Sc7Hg2B12 (scandium mercury boride) (#164) was studied in r2SCAN meta-GGA, where its formation energy equals -0.8 eV per atom.

Within HSE06 hybrid DFT, SnO(SO4) (P212121) is found to have a formation energy of -1.4 eV per atom.

Within r²SCAN+U+rVV10, Zn2V3O8 (zinc vanadium oxide) (#212) is found to have a formation energy of -2.2 eV per atom.

Within r2SCAN meta-GGA, Hf8C3N4 (C2/m) is found to have a formation energy of -1.5 eV per atom.

Within r2SCAN meta-GGA, La2Au3Sn5 intermetallic (#36) is found to have a formation energy of -0.6 eV per atom.

Within r2SCAN meta-GGA, AgSbSiO5 (#52) is found to have a formation energy of -1.8 eV per atom.

LiCaPtIn (Cmc21) was studied in r2SCAN meta-GGA, where its formation energy equals -0.7 eV per atom.

Within r2SCAN meta-GGA, CsNb3O6 (cesium niobium oxide) (#193) is found to have a formation energy of -2.6 eV per atom.

Ba2NiSn3 intermetallic (#189) was studied in r2SCAN meta-GGA, where its formation energy equals -0.4 eV per atom.

Within r2SCAN meta-GGA, La3CoSi3I (#160) is found to have a formation energy of -0.9 eV per atom.

Within r2SCAN meta-GGA, Fe3Te4 (iron telluride) (#12) is found to have a formation energy of -0.1 eV per atom.

Within r2SCAN meta-GGA, La2AcBC2N (#63) is found to have a formation energy of -0.7 eV per atom.

Ca15Ag16Zn(PO4)16 (P1) was studied in r2SCAN meta-GGA, where its formation energy equals -2.4 eV per atom.

Be3ZnPo4 (#156) was studied in r²SCAN+rVV10, where its formation energy equals -0.1 eV per atom.

Within r2SCAN meta-GGA, LiV3Cu3 (Cmmm) is found to have a formation energy of 0.0 eV per atom.

Sr2MgCrO6 (strontium magnesium chromium oxide) (#225) was studied in r²SCAN+U, where its formation energy equals -2.6 eV per atom.

Within r2SCAN meta-GGA, MnP-type IrSi is found to have a formation energy of -0.7 eV per atom. Experimentally, IrSi (Pnma) has a formation enthalpy of -133.89 kJ/mol.

Within r²SCAN+rVV10, ZnCrO4 (zinc chromium oxide) (#63) is found to have a formation energy of -1.8 eV per atom.

Within HSEsol, Ca6HgZn14Sb14 (calcium mercury zinc antimonide) (#147) (no spin) is found to have a formation energy of -0.5 eV per atom.

TlNiAlBr6 (P-1) was studied in r2SCAN meta-GGA, where its formation energy equals -1.0 eV per atom.

Within r²SCAN+D4, TaNb8C3P5SBr (#160) is found to have a formation energy of -1.0 eV per atom.

Ca4Al2Sb2Se3 (#164) was studied in r2SCAN meta-GGA, where its formation energy equals -1.5 eV per atom.

Within r²SCAN+rVV10, SrMgSbCl (P4/nmm) is found to have a formation energy of -1.6 eV per atom.

Sn2O3 (tin oxide) (#45) was studied in r²SCAN+rVV10, where its formation energy equals -1.7 eV per atom.